| Crystal | Space group | System | Method | Result |
|---|---|---|---|---|
| CaYSi2Te6 | P312 | - | r2SCAN+rVV10 | volumetric mass density 4.84 g/cm³; energy relative to the most stable decomposition products 88 meV/atom; E_coh per atom 3.90 eV atom⁻¹; D(EF) 0.72 per eV per atom |
| UZr2C3 | C2/m | neutral vacant carbon site (VC) | r²SCAN | change in net magnetic moment per vacancy 2.43 μB |
| NaSr3Pb3Cl13 | R3 | - | r²SCAN | net spin moment 0.00 Bohr magnetons per atom |
| (001) La3IrC4 surface | C2/m | - | r2SCAN+rVV10 | surface energy per unit area 1.21 J/m² |
| SrPu2O4 | Pnma | - | r²SCAN | net spin moment 0.00 Bohr magnetons per atom |
| YBiTe3 | R-3 | - | HSE | theoretical bandgap energy 1.40 eV |
| Sr5Nb4O15 | P-3c1 | - | r²SCAN | net spin moment 0.00 Bohr magnetons per atom |
| ZrCuSi | Pnma | (210) surface | r²SCAN | vacuum work function 4.23 eV |
| NiGa2 | I4/mmm | compare: mixture | BEEF-vdW | energy of formation ΔEf at the BEEF-vdW level -0.297 eV atom⁻¹; BEEF-vdW ensemble standard deviation of the formation energy 0.075 eV atom⁻¹; ensemble spread of the energy of decomposition into competing phases 8 meV/atom; fraction of the ensemble in which it is lower in energy than the mixture of competing phases 6 % |
| ScNb3O6 | R-3 | - | r²SCAN | volume 13.7 Å3/atom |
| HgSb2O6 | P-31m | - | HSE | theoretical bandgap energy 2.18 eV |
| Mg3Ga2Te4O18 | R32 | - | r²SCAN | net spin moment 0.00 Bohr magnetons per atom |